{"formula": "gas-phase ligand exchange Rh(Me-amd)(CO)2 + AlCl3 → RhCl(CO)2 + Al(Me-amd)Cl2", "case": "Me-amd: N,N'-dimethylacetamidinate", "xc": "r2SCAN-D4//ωB97X-D3(BJ)", "remark": "not checked against measurements", "heat of reaction ΔH at 298 K [kJ/mol]": -17.2}
{"formula": "complexation of aqueous [Zr(OH)4(H2O)2] by C7H6O2 to form [Zr(C7H5O2)(OH)3(H2O)2] with loss of H2O", "case": "ligand, in any protonation state: benzoate", "xc": "ωB97M-V/SMD//B3LYP-D4 with no outer waters", "remark": "not checked against measurements, and ωB97M-V/SMD's mean absolute error on binding constants is 9.3 log units", "log_10 K (25 °C)": 5.6, "standard reaction free energy ΔG° at 25 °C [kJ/mol]": -32.1}
{"formula": "Si(100)-2×1 fully covered by H-Si-Si-H dimers", "case": "one impact of a neutral 25 eV Xe atom, incident along the surface normal, on a trajectory passing 1.92 Å from the Si atom 1.2 Å below the top and 0.14 Å from the Si atom 2.5 Å below the top, substrate at 0 K", "xc": "r2SCAN molecular dynamics", "remark": "one trajectory, not a mean", "maximum depth d_max of Xe below the topmost host atom (negative above it) [Å]": 3.92, "nearest approach of the impinging particle to any hydrogen atom [Å]": 2.89, "nearest approach of the impinging particle to any silicon atom [Å]": 2.12, "peak recoil kinetic energy of any single Si atom in the slab [eV]": 5.60, "peak recoil kinetic energy of any single H atom in the slab [eV]": 0.04}
{"formula": "wz-Al0.67Sc0.33N alloyed with As at an anion fraction of 2.08%", "case": "stress-free, one Al32Sc16N47As SQS, homogeneous ferroelectric reversal along the path through the layered-hexagonal nonpolar reference", "xc": "r2SCAN+rVV10", "mean anion shift relative to the cation sublattice [Å]": 1.036, "path-averaged Z* per anion [e]": -3.01}